Computed values

Calculations on the etch step (*O)3SiF + HCl(g) → (*O)2SiClF + *OH (HCl breaking the Si-O back bond; once the site has reacted with 1 HF) on bare α-quartz SiO₂(0001) closed by siloxane bridges (1.44 nm² cell) with r²SCAN+rVV10 (remark: charges from the smooth valence density) yield a transition-state Bader charge q of the reacting silicon atom of 3.22 e, a transition-state Bader charge q of the reacting oxygen atom of -1.56 e, a transition-state Bader charge q of the reacting chlorine atom of -0.66 e and a transition-state Bader charge q of the reacting hydrogen atom of 0.63 e.